Computed values

## cubic ZnTe, Na_i
HSE06 results
nearest-neighbour Na–Zn distance, charge state +1: 2.80 Å